compound, symmetry, system, experimental value, theory, result
Al4Co4Fe5Ti3, P-43m, -, -, r2SCAN, enthalpy of formation -0.36 eV atom⁻¹
GaPdLi2, F-43m, -, -, r2SCAN, average volume per atom 13.8 A^3/atom
CoPS, Pca21, -, -, HSE06, computed direct band gap 2.57 eV
K2SnBr6, R-3, -, K2SnBr6 (phase not stated): density 3.783 g/cm³, r2SCAN+rVV10, calculated density 3.90 g/cm³; E_compound − E_competing phases 7 meV/atom; atomisation energy per atom 2.93 eV atom⁻¹
LiFe2Ga4, I4/mmm, -, -, PBE, calculated density 6.60 g/cm³; E_compound − E_competing phases 43 meV/atom; atomisation energy per atom 3.33 eV atom⁻¹; DOS at the Fermi level 0.63 per eV per atom
perovskite strontium cerium oxide, -, -, -, PBE, computed direct band gap 2.26 eV
LuLaCa2O5, R3m, -, -, r2SCAN, calculated density 6.03 g/cm³; atomisation energy per atom 6.37 eV atom⁻¹
TcCoLu2O6, P21/m, -, -, r2SCAN, enthalpy of formation -2.65 eV atom⁻¹
Co2NpGe2, I4/mmm, -, -, r2SCAN, "largest local moment 3.63 μ_B; magnetization 0.00 T; absolute spin polarisation at the Fermi level 0.0 %; lowest energy among non-FM spin configurations, referenced to FM -87 meV per magnetic atom"
9R-cesium nickel trifluoride, -, -, "CsNiF3 (phase not stated): saturation moment per atom 0.12 μB (4.2 K, not the form ordering near 2.7 K)", r2SCAN, magnetic moment per atom 0.00 Bohr magnetons per atom
TcReB4, Pmmn, compare: mixture, -, RPBE, DFT-RPBE band gap energy E_g 0.00 eV
Bi3LuO4Se2, Cm, -, -, HSE06+D3, average volume per atom 18.3 A^3/atom
10H-zinc(II) sulfide, -, -, "ZnS (zincblende, F-43m): band gap 3.68 eV (300 K)", PBE, computed direct band gap 2.03 eV
KCuH4, I4/mcm, -, -, r2SCAN, enthalpy of formation 0.05 eV atom⁻¹
Mn3NiZn2O8, C2/m, -, -, r2SCAN, calculated density 5.51 g/cm³; E_compound − E_competing phases 19 meV/atom; atomisation energy per atom 4.71 eV atom⁻¹; DOS at the Fermi level 0.02 per eV per atom
HfP2, Pnma, -, -, r2SCAN+rVV10, bulk modulus B 140 GPa